Computed values

gaseous GeHMe3, name: trimethylgermane / ωB97X-D3(BJ) / ZPVE 3.216 eV
gaseous SeOF2⁻, doublet, anion of: difluorooxoselenium / ωB97X-D3(BJ) / ZPVE 0.154 eV
gaseous RuBr4⁻, quartet, anion of: ruthenium tetrabromide / ωB97X-D3(BJ) (remark: a ground state's spin is unsure) / ZPVE 0.086 eV / ω_min (harmonic) 23 cm⁻¹ / ω_max (harmonic) 282 cm⁻¹
gaseous TaF5(NCMe)⁻, doublet, anion of: (acetonitrile)pentafluorotantalum / ωB97X-D3(BJ) / ZPVE 1.530 eV
gaseous CHF2CF2⁻, singlet, anion of: 1,1,2,2-tetrafluoroethyl radical / ωB97X-D3(BJ) / ZPVE 0.832 eV / ω_min (harmonic) 108 cm⁻¹ / ω_max (harmonic) 3002 cm⁻¹
gaseous SnF4(AsH3)⁻, doublet, in loosely held pieces, anion of: (arsine)tetrafluorotin / ωB97X-D3(BJ) / ZPVE 0.820 eV
gaseous TeOF3, name: trifluorooxotellurium / ωB97X-D3(BJ) / ZPVE 0.232 eV / ω_min (harmonic) 134 cm⁻¹ / ω_max (harmonic) 707 cm⁻¹
gaseous Ni(CO)2(NCMe), name: (acetonitrile)dicarbonylnickel / ωB97X-D3(BJ) / ZPVE 1.718 eV
gaseous Ge(CH2SiMe3)Cl3, name: trichloro(trimethylsilylmethyl)germane / ωB97X-D3(BJ) / ZPVE 3.923 eV
gaseous TeH⁻, singlet, anion of: tellurium monohydride / ωB97X-D3(BJ) / ZPVE 0.131 eV / harmonic wave number ν̃_harm 2118 cm⁻¹
gaseous SbBr3, name: antimony tribromide / ωB97X-D3(BJ) / ZPVE 0.067 eV
gaseous InMe2(dmae)⁻, doublet, rearranged, anion of: (2-dimethylaminoethoxo)dimethylindium / ωB97X-D3(BJ) (remark: the ion is at best metastable) / ZPVE 5.788 eV